Calculated properties

| Formula | Theory | Remark | Adsorption energy from the free atom (negative if bound) [eV] |
|---|---|---|---|
| isolated Ru atom adsorbed on Mo(110) covered by two pseudomorphic Cu overlayers | RPBE | the same calculation in r2SCAN+rVV10 missed its lab check on metal adatoms; the adatom is metastable, as it's lower once it enters or rearranges the surface; the adatom is partly embedded, or the surface buckles under it; probably depends on the cell's size; functionals disagree on its spin; the added element's arrangement is assumed | -3.689 |
| single Co adatom on Mo-substituted Cu(111) (Mo in 1/4 of the top layer) | PBEsol | the same calculation in r2SCAN+rVV10 missed its lab check on metal adatoms; functionals disagree on its spin; the added element's arrangement is assumed | -4.310 |